Computed values

Cs2AlGaC4O12 [No. 2] / HSE06 / formation energy -1.86 eV per atom
Sc3PtZn3Si2 [No. 189] / MACE-MPA-0 (machine-learned potential) / formation energy -0.74 eV per atom
Pb4CdS2Te3 [No. 8] / r2SCAN / formation energy -0.52 eV per atom
HfIrRhSn [No. 119] / r2SCAN / formation energy -0.77 eV per atom
MgCdZn2Si2O8 [Pm] / WC (remark: doubtful: it includes the strain energy of another functional's geometry) / formation energy -2.07 eV per atom
Ti3RhCo8 [No. 10] / PET-OMat-S (machine-learned potential) / formation energy -0.31 eV per atom
ZrSnTe10 [Amm2] / rev-vdW-DF2 / formation energy -0.19 eV per atom
TaRhCu2Ni2 [No. 44] / r2SCAN / formation energy -0.20 eV per atom
MgRh2Si [Cmcm] / PBEsol / formation energy -0.74 eV per atom
Lu2NbVO8 [C2] / PBEsol / formation energy -3.14 eV per atom
CsRbHCl [No. 160] / r2SCAN / formation energy -1.23 eV per atom
Ba5Mg [No. 123] / AM05 (remark: doubtful: it includes the strain energy of another functional's geometry) / formation energy 0.18 eV per atom
Pd4Ni4Pt [No. 139] / PET-OMat-S (machine-learned potential) / formation energy 0.00 eV per atom
LaScLu2S6 [No. 31] / MS1 (remark: doubtful: it includes the strain energy of another functional's geometry) / formation energy -2.12 eV per atom
Nb4Rh4As3P [No. 6] / optB86b-vdW (remark: doubtful: it includes the strain energy of another functional's geometry) / formation energy -0.65 eV per atom
Fe3Ni2Pt4 [No. 44] / PET-OMat-S (machine-learned potential) / formation energy -0.18 eV per atom
PtCo3Al4 [No. 229] / PBEsol / formation energy -0.67 eV per atom
Ta3WMo [C2/m] / vdW-DF2 (remark: doubtful: it includes the strain energy of another functional's geometry) / formation energy -0.06 eV per atom
HfAu8 [No. 139] / vdW-DF2 (remark: doubtful: it includes the strain energy of another functional's geometry) / formation energy -0.02 eV per atom
Rh3GeBi2 [No. 36] / r2SCAN / formation energy -0.31 eV per atom
Cr5Mn [No. 12] / PET-OMat-S (machine-learned potential) / formation energy 0.01 eV per atom
Ti2CoGa3 [P63/mmc] / PET-OMat-S (machine-learned potential) / formation energy -0.41 eV per atom
Sc2HfZr3Zn6 [No. 107] / r2SCAN / formation energy -0.33 eV per atom
GeSi3 [No. 59] / PBEsol / formation energy 0.01 eV per atom
Ta5Se4 [No. 87] / LDA (remark: doubtful: it includes the strain energy of another functional's geometry) / formation energy -0.55 eV per atom
Mo2Se3S [P-1] / r²SCAN+D3(BJ) / formation energy -0.67 eV per atom
NaSi6 [Cmcm] / MACE-MPA-0 (machine-learned potential) (remark: doubtful: it relaxed to a cell whose proportions differ from the given one's by over 8%) / formation energy 0.01 eV per atom
InGa4AsSb4 [No. 44] / r2SCAN / formation energy -0.26 eV per atom
HgGa2Po4 [I-42m] / PBEsol / formation energy -0.10 eV per atom
CaRu2GeAs [No. 107] / r2SCAN / formation energy -0.68 eV per atom
BaTeS3 [Pnma] / PET-OMat-S (machine-learned potential) / formation energy -0.90 eV per atom
NaNiO2 (sodium nickel oxide) [No. 59] / PBEsol / formation energy -1.17 eV per atom